Calculated properties

A fluorine dopant on a tellurium site (FTe) in MgCdTe2 (space group Pmc2_1, No. 26) (2a position with (x, y, z) = (0, 0.16, 0.63)) was studied in r2SCAN+rVV10 with HSE06 band edges, where its zero-phonon line (ZPL) for electron capture at q = 0 equals 1.28 eV, its dFC (electron capture, initial charge state 0) equals 1.23 eV, its average phonon energy ⟨ħω⟩ for electron trapping at a defect of charge 0 equals 9 meV, its lower limit on the Huang–Rhys factor for electron capture by a center of charge 0 equals 132.7 and its classical ΔEb for nonradiative electron capture at charge 0 equals 0.00 eV.
The (010) facet of In(SeO3)(OH) (space group P-1, No. 2) (terminated by 2 O, with Se beneath) was studied in r2SCAN meta-GGA, where its height of occupied surface states above the valence-band maximum (VBM) equals 0.13 eV and its direction-averaged surface stress (tensile positive) equals 0.1 N/m.
Within r2SCAN with HSE06 band edges, an oxygen vacancy (VO) in SrZr4(PO4)6 (space group R-3, No. 148) (18f site at (0.0, 0.18, 0.09)) is found to have an unpaired-electron count n_unp at a net charge of +2 of 0.00, an unpaired-electron count n_unp at a net charge of 0 of 0.00 and an unpaired-electron count n_unp at a net charge of -1 of 1.
Hydrogen in an interstitial position (H_i) in BaCu2GeS4 (space group P3_121, No. 152) was studied in r2SCAN with HSE06 band edges (remark: further charges may be stable), where its (1+/1-) charge transition level above the VBM equals 1.07 eV and its (1+/1-) charge transition level below the CBM equals 1.32 eV.
Within r2SCAN with HSE06 band edges, a selenium vacancy (VSe) in enargite-type Cu3PSe4 (Wyckoff position 4b at (0.24, 0.66, 0.62), most favourable chemical potential limit for the defect) (remark: further charges may be stable) is found to have an energy of defect formation with the Fermi level at the gap centre of 1.23 eV.
Within r2SCAN+rVV10 with HSE06 band edges, a selenium-on-aluminum antisite (SeAl) in Mg2Al2Se5 (space group P-3m1, No. 164) (remark: further charges may be stable) is found to have a (0/1-) charge transition level above the VBM of 0.72 eV, a (0/1-) charge transition level below the CBM of 1.42 eV, a (1-/3-) charge transition level above the VBM of 1.60 eV and a (1-/3-) charge transition level below the CBM of 0.54 eV.
Within r2SCAN meta-GGA, the (210) surface of Ca2NF (space group Fd-3m) (ending in Ca over Ca2N2F2) is found to have a height of occupied surface states above the valence-band maximum (VBM) of 0.20 eV, a surface LUMO depth below the bulk conduction band minimum of 0.76 eV and a direction-averaged surface stress (tensile positive) of -0.1 N/m.
An oxygen dopant on a tellurium site (OTe) in RuAsTe (space group P2_1/c, No. 14) was studied in HSE06 hybrid DFT, where its (1+/0) charge transition level above the VBM equals 0.04 eV, its (1+/0) charge transition level below the CBM equals 1.60 eV, its (0/1-) charge transition level above the VBM equals 1.10 eV and its (0/1-) charge transition level below the CBM equals 0.54 eV.
The (010) facet of Zn2AsPO7 (space group Cm, No. 8) (Zn-terminated, with O beneath) was studied in r2SCAN meta-GGA, where its shift of the outer Zn atoms toward the vacuum, relative to the slab midplane equals -1.21 Å.
The (10-1) facet of CuZn(OH)3Cl (space group P2_1/m, No. 11) (Zn-terminated, with Cl beneath, from the bulk band edges) was studied in HSE06 hybrid DFT, where its IP equals 7.48 eV.
Within r2SCAN+rVV10, the (110) facet of AgInTeSe (space group Cc, No. 9) (Ag-terminated, with Te beneath, from the bulk band edges) is found to have an IP of 5.17 eV.
Within r2SCAN meta-GGA, the (10-11) facet of La2NiPd3Ga2 (space group P3m1, No. 156) (Ga-terminated, with La beneath) is found to have an E_vac − EF of 3.21 eV.
Within HSE06 hybrid DFT, a carbon dopant on an antimony site (CSb) in Hf2Pd2AlSb (space group I-42d, No. 122) is found to have a (0/1-) charge transition level above the VBM of 0.05 eV and a (0/1-) charge transition level below the CBM of 0.64 eV.
The fluorine-zinc pair (F_i–Zn_Ga) in GaN was studied in HSE06 hybrid DFT (remark: Zn_Ga–F_i(+1) can rearrange into a lower defect; Zn_Ga–F_i can rearrange into a lower defect; shallow levels aren't counted), where its most positive stable charge state equals 1 e.
The (10-10) facet of LaTaGe3 (space group P6_3/mmc, No. 194) (Ge-terminated, with La beneath) was studied in r2SCAN meta-GGA, where its shift of the outer Ge atoms toward the vacuum, relative to the slab midplane equals 0.04 Å.
Within r2SCAN meta-GGA, the (101) surface of HfCoSi (space group Pnma) (ending in Hf2Si over Co) is found to have an E_vac − EF of 3.62 eV.